Computed values

DFT-PBEsol gives a titanium-for-tantalum substitution (Ti(Ta)) in MnV3Ta2 (space group R-3m) (Ti doping level: 25%) a lattice constant a of 4.969 Å, a lattice constant c of 11.83 Å, a mean distance from the doped site to its 16 nearest neighbours of 2.914 Å and a change in volume per atom of -0.681 %. DFT-PBEsol predicts that P substituting for Te in Cd4SSe2Te (space group Pm) (1 in 4) has a lattice constant a of 7.060 Å, a lattice constant b of 4.215 Å, a lattice constant c of 7.522 Å, a mean distance from the doped site to its 4 nearest neighbours of 2.493 Å and a change in volume per atom of -2.174 %. DFT (LDA) gives rock salt HfC (space group Fm-3m) a lattice constant a of 4.578 Å, a density of 13.18 g/cm³, a mean distance to the nearest neighbour of 2.289 Å and a mean distance from C to its 6 nearest neighbours of 2.289 Å. Measurements on it find a = 4.641 Å and a density of 12.7 g/cm³ (cubic). PBE+D3(BJ) predicts that an yttrium-for-hafnium substitution (Y(Hf)) in PtHfSe3Te (space group P3m1) (1-in-4 replacement) has a lattice constant a of 3.848 Å, a lattice constant c of 11.11 Å, a mean distance from the doped site to its 6 nearest neighbours of 2.807 Å and a change in volume per atom of 0.350 %. DFT-r2SCAN gives a silicon-for-aluminum substitution (Si(Al)) (site 4 of 5) in Al5InAs6 (space group P1) (1-in-10 replacement) a lattice constant a of 4.074 Å, a lattice constant b of 6.645 Å, a lattice constant c of 10.67 Å, a mean distance from the doped site to its 4 nearest neighbours of 2.431 Å and a change in volume per atom of -0.200 %. DFT-PBE gives AlV (space group P4/mmm) a lattice constant a of 2.673 Å and a lattice constant c of 4.019 Å. DFT-PBEsol predicts that Pt substituting for Cu in θ-CuGa2 (space group P4/mmm) (under -0.75% of biaxial strain in the (001) plane, 25% Pt) has a lattice constant a of 2.788 Å, a lattice constant c of 5.850 Å, a mean distance from the doped site to its 12 nearest neighbours of 2.679 Å and a change in volume per atom of 1.089 %. DFT-PBEsol predicts that Fe2Cr (space group Fmmm) (remark: not the ground state) has a lattice constant a of 2.833 Å, a lattice constant b of 3.887 Å, a lattice constant c of 11.83 Å, a density of 8.345 g/cm³, a mean distance to the nearest neighbour of 2.405 Å and a shortest distance between two atoms of 2.405 Å. DFT-PBEsol predicts that an aluminum-for-indium substitution (Al(In)) in α-InCuSe2 (1-in-8 replacement) has a lattice constant a of 5.746 Å, a lattice constant c of 11.53 Å, a mean distance from the doped site to its 4 nearest neighbours of 2.438 Å and a change in volume per atom of -1.612 %. DFT-PBE gives a copper-for-zinc substitution (Cu(Zn)) in ordered Mg0.5Zn0.5O (space group P-4m2) (1-in-8 replacement) a lattice constant a of 3.269 Å, a lattice constant c of 4.578 Å, a mean distance from the doped site to its 4 nearest neighbours of 2.014 Å and a change in volume per atom of -0.104 %. DFT-PBEsol gives a hafnium-for-niobium substitution (Hf(Nb)) in NbYB4 (space group Pmmm) (1-in-4 replacement) a lattice constant a of 3.159 Å, a lattice constant b of 3.543 Å, a lattice constant c of 5.532 Å, a mean distance from the doped site to its 12 nearest neighbours of 2.532 Å and a change in volume per atom of 1.192 %. DFT-PBE predicts that a hafnium-for-zirconium substitution (Hf(Zr)) in ordered Zr0.5Ti0.5Si (space group Pmn2_1) (Hf doping level: 25%) has a lattice constant a of 3.724 Å, a lattice constant b of 6.756 Å, a lattice constant c of 5.175 Å, a mean distance from the doped site to its 7 nearest neighbours of 2.767 Å and a change in volume per atom of -0.488 %. DFT-PBEsol predicts that a titanium-for-hafnium substitution (Ti(Hf)) in cubic Laves phase Mo2Hf (1-in-8 replacement) has a lattice constant a of 7.476 Å, a mean distance from the doped site to its 16 nearest neighbours of 3.122 Å and a change in volume per atom of -0.752 %. DFT-PBE gives Al substituting for Zn in Cu2ZnSnS4 (space group I-42m) (1 in 4) a lattice constant a of 5.497 Å, a lattice constant c of 10.90 Å, a mean distance from the doped site to its 4 nearest neighbours of 2.287 Å and a change in volume per atom of 0.612 %. DFT-r2SCAN gives α-quartz GeO2 (space group P3_221) a lattice constant a of 4.989 Å, a lattice constant c of 5.681 Å, a density of 4.257 g/cm³, a mean distance to the nearest neighbour of 1.746 Å and a shortest distance between two atoms of 1.746 Å. Experimentally, it has a = 4.984, c = 5.648 Å (α-quartz type) and a density of 4.228 g/cm³ (hexagonal, α-quartz type). DFT-r2SCAN predicts that a germanium-for-indium substitution (Ge(In)) in a sheet of ordered In0.25Ga0.75Se (1-in-4 replacement) has a lattice constant a of 3.828 Å, a lattice constant b of 6.668 Å, a height between the outermost atoms of 5.061 Å, a mean distance from the doped site to its 4 nearest neighbours of 2.519 Å and a change in area per atom of 0.219 %.